First-principles data

formula & space group & theory & result \\
\hline
V2RhPt5 & Pbam, no. 55 & r2SCAN & site moments (V) 1.57 μB; site moments (Rh) -0.58 μB \\
Th3P4-type Th3As4 & - & r²SCAN+rVV10 & mean Bader basin volume (Th) 22.1 Å³; mean Bader basin volume (As) 27.1 Å³ \\
V2Co2GaSb & I-42d, no. 122 & r2SCAN & nearest neighbours (V–Co) 2.36 Å; nearest neighbours (Co–Ga) 2.41 Å; nearest neighbours (Co–Sb) 2.46 Å \\
TaRhGe & Pnma, no. 62 & r2SCAN & states at the Fermi level per eV per atom of its element (Ta 5d) 0.24; states at the Fermi level per eV per atom of its element (Rh 4d) 0.21; states at the Fermi level per eV per atom of its element (Ge 4s) 0.002; states at the Fermi level per eV per atom of its element (Ge 4p) 0.039 \\
Zn5Al & Amm2, no. 38 & r2SCAN & absorption of a small sphere in water (400 to 700 nm) 4.1 μm²/μm³; absorption of a small sphere in water (700 to 1350 nm) 2.1 μm²/μm³ \\
RbBaCrO4 & Pnma, no. 62 & HSE06 & calculated band gap 2.15 eV \\
Cd(SeH)Br & C2/m, no. 12 & r²SCAN+rVV10 & energy above hull 40 meV/atom; cohesive energy 2.50 eV/atom; density 4.34 g/cm³ \\
PdPtCuAu & P4mm, no. 99 & r2SCAN & electrons per atom (filled shells, Au 5d) 9.7; band centre from the Fermi level (filled shells, Au 5d) -4.40 eV \\
CaMnBr4 & C2/m, no. 12 & r²SCAN+U+rVV10 & hole density of states mass 9.5 m_e; effective density of valence states at 300 K 7.4e+20 per cm³; distance to the next valence band of its spin 0.01 eV \\
TlBa2PuF8 & I-4m2, no. 119 & r²SCAN+U & electrons per atom (filled shells, Pu 6d) 0.9; band centre from the valence band top (filled shells, Pu 6d) -5.63 eV; electrons per atom (filled shells, Pu 5f) 5.2; band centre from the valence band top (filled shells, Pu 5f) -0.52 eV; electrons per atom (filled shells, F 2p) 5.6; band centre from the valence band top (filled shells, F 2p) -4.89 eV \\
LaZn2In2 & I4/mmm, no. 139 & r2SCAN & formation energy -0.52 eV per atom \\
Mg3Zr2In3 & Pmmm, no. 47 & r2SCAN & electrons per atom (filled shells, Zr 4d) 3.5; band centre from the Fermi level (filled shells, Zr 4d) -1.58 eV; electrons per atom (filled shells, In 5s) 1.3; band centre from the Fermi level (filled shells, In 5s) -5.97 eV; electrons per atom (filled shells, In 5p) 2.7; band centre from the Fermi level (filled shells, In 5p) -2.72 eV \\
Hg(NO3)I & Pnma, no. 62 & r²SCAN+rVV10 & electrons per atom (filled shells, Hg 5d) 10; band centre from the valence band top (filled shells, Hg 5d) -5.41 eV; electrons per atom (filled shells, N 2p) 1.8; band centre from the valence band top (filled shells, N 2p) -7.70 eV; electrons per atom (filled shells, I 5p) 5.2; band centre from the valence band top (filled shells, I 5p) -1.52 eV \\
Sc2Hf6Zr & C2/m & r2SCAN & width of hyperbolic range 0.00 eV; mean interband ε2 from 800 to 2500 nm 41 \\
LaYAl & I4mm, no. 107 & r2SCAN & states at the Fermi level 0.71 per eV per atom \\
Cd2BiI & I-42d, no. 122 & r²SCAN+rVV10 shifted to the HSE06 gap & refractive index at 589 nm (across c) 3.47; refractive index at 589 nm (along c) 4.19 \\